HSE06 hybrid DFT predicts that substitutional carbon on the silicon site in the vicinity of the polar-face 4H-SiC/SiO2 interface (2.3 Å into the amorphous SiO2 from interface 2, the C face, (000-1), of 4H-SiC against SiO2, at a site bonded to 4 O) (remark: one site in one model; one charge is only metastable; includes a wider rearrangement of the stack; this method missed its lab check; includes rebonding) has a fixed-geometry +1 → 0 level above the valence-band edge of 4H-SiC of 1.85 eV, a lattice relaxation energy following the vertical +1 → 0 transition of 1.96 eV and a total mass-weighted displacement, +1/0 of 12.8 amu^½ Å.